crystal	case	theory	remark	result
isolated neutral Mo–Cd atom pair	lowest electronic state found, relative to the separated-atom limit	scalar-relativistic CCSD(T)	not checked against measurements	interaction energy (1.5 Å apart) 30.71 eV; interaction energy (1.6 Å apart) 21.20 eV; interaction energy (1.8 Å apart) 10.07 eV; interaction energy (2 Å apart) 4.500 eV; interaction energy (2.2 Å apart) 1.800 eV; interaction energy (2.4 Å apart) 0.528 eV
an isolated pair of neutral Fe and Ru atoms	lowest electronic state found, relative to the separate atoms	scalar-relativistic r2SCAN	not checked against measurements	interaction energy (0.6 Å apart) 996.1 eV; interaction energy (0.7 Å apart) 534.4 eV; interaction energy (0.8 Å apart) 298.3 eV; interaction energy (0.9 Å apart) 172.7 eV; interaction energy (1 Å apart) 101.6 eV; interaction energy (1.1 Å apart) 59.30 eV
an isolated pair of neutral Sn and La atoms	lowest electronic state found, relative to the separate atoms	scalar-relativistic LDA	not checked against measurements	interaction energy (0.8 Å apart) 748.0 eV; interaction energy (0.9 Å apart) 472.3 eV; interaction energy (1 Å apart) 301.9 eV; interaction energy (1.1 Å apart) 197.8 eV; interaction energy (1.2 Å apart) 133.3 eV; interaction energy (1.3 Å apart) 91.57 eV
an isolated pair of neutral Os and Pb atoms	lowest electronic state found, relative to the separate atoms	scalar-relativistic PBE0	not checked against measurements	interaction energy (0.45 Å apart) 8139.4 eV; interaction energy (0.5 Å apart) 5643.8 eV; interaction energy (0.6 Å apart) 2931.7 eV; interaction energy (0.7 Å apart) 1640.7 eV; interaction energy (0.8 Å apart) 959.0 eV; interaction energy (0.9 Å apart) 580.4 eV
isolated neutral V–Au atom pair	lowest electronic state found, relative to the separated-atom limit	scalar-relativistic PBE0	not checked against measurements	interaction energy (0.7 Å apart) 726.5 eV; interaction energy (0.8 Å apart) 420.5 eV; interaction energy (0.9 Å apart) 252.4 eV; interaction energy (1 Å apart) 155.4 eV; interaction energy (1.1 Å apart) 97.17 eV; interaction energy (1.2 Å apart) 61.39 eV
an isolated pair of neutral Sb and Re atoms	lowest electronic state found, relative to the separate atoms	scalar-relativistic r2SCAN	not checked against measurements; lacks spin-orbit coupling, which matters here	interaction energy (1.8 Å apart) 7.435 eV; interaction energy (2 Å apart) 0.966 eV; interaction energy (2.2 Å apart) -1.444 eV; interaction energy (2.4 Å apart) -2.085 eV
isolated neutral B–Pb atom pair	lowest electronic state found, relative to the separated-atom limit	scalar-relativistic PBE0	not checked against measurements	interaction energy (0.2 Å apart) 6522.0 eV; interaction energy (0.25 Å apart) 4058.8 eV; interaction energy (0.3 Å apart) 2678.7 eV; interaction energy (0.35 Å apart) 1824.3 eV; interaction energy (0.4 Å apart) 1282.6 eV; interaction energy (0.45 Å apart) 930.7 eV
isolated neutral B–Na atom pair	lowest electronic state found, relative to the separated-atom limit	scalar-relativistic ωB97M-V	not checked against measurements	interaction energy (1.2 Å apart) 8.832 eV; interaction energy (1.3 Å apart) 6.421 eV; interaction energy (1.4 Å apart) 4.568 eV; interaction energy (1.5 Å apart) 3.131 eV; interaction energy (1.6 Å apart) 2.035 eV; interaction energy (1.8 Å apart) 0.634 eV